Computed values

When hole-type charge carriers in C₂H₃AgN₄ (space group No. 15) is calculated with r2SCAN + SOC, the thermoelectric power at 900 K and a carrier density of 1e+18 cm⁻³ is 789 μV/K, the thermoelectric power at 900 K and a carrier density of 1e+19 cm⁻³ is 591 μV/K, the thermoelectric power at 900 K and a carrier density of 1e+20 cm⁻³ is 392 μV/K and the thermoelectric power at 900 K and a carrier density of 1e+21 cm⁻³ is 192 μV/K.
When electrons in the conduction band of BaOSeZn (space group No. 63) is calculated with HSE06 + SOC, the thermoelectric power at 900 K and a carrier density of 1e+18 cm⁻³ is -556 μV/K, the thermoelectric power at 900 K and a carrier density of 1e+19 cm⁻³ is -360 μV/K and the thermoelectric power at 900 K and a carrier density of 1e+20 cm⁻³ is -178 μV/K.
When electrons in the conduction band of orthorhombic potassium cadmium trifluoride is calculated with r2SCAN + SOC, the thermoelectric power at 900 K and a carrier density of 1e+18 cm⁻³ is -546 μV/K, the thermoelectric power at 900 K and a carrier density of 1e+19 cm⁻³ is -350 μV/K and the thermoelectric power at 900 K and a carrier density of 1e+20 cm⁻³ is -165 μV/K.
When electrons in the conduction band of Ga₂SeTe₃Zn (space group No. 1) is calculated with HSE06 + SOC, the thermoelectric power at 900 K and a carrier density of 1e+18 cm⁻³ is -525 μV/K, the thermoelectric power at 900 K and a carrier density of 1e+19 cm⁻³ is -335 μV/K, the thermoelectric power at 900 K and a carrier density of 1e+20 cm⁻³ is -190 μV/K and the thermoelectric power at 900 K and a carrier density of 1e+21 cm⁻³ is -96 μV/K.
When holes in Ba2TiO4 (space group P21/c) is calculated with HSE06 + SOC, the thermoelectric power at 900 K and a carrier density of 1e+18 cm⁻³ is 772 μV/K, the thermoelectric power at 900 K and a carrier density of 1e+19 cm⁻³ is 574 μV/K, the thermoelectric power at 900 K and a carrier density of 1e+20 cm⁻³ is 376 μV/K and the thermoelectric power at 900 K and a carrier density of 1e+21 cm⁻³ is 184 μV/K.
We ran r2SCAN + SOC on holes in SnPO3F (space group P21/c) and found that its thermoelectric power at 900 K and a carrier density of 1e+18 cm⁻³ is 725 μV/K, its thermoelectric power at 900 K and a carrier density of 1e+19 cm⁻³ is 527 μV/K, its thermoelectric power at 900 K and a carrier density of 1e+20 cm⁻³ is 331 μV/K and its thermoelectric power at 900 K and a carrier density of 1e+21 cm⁻³ is 148 μV/K.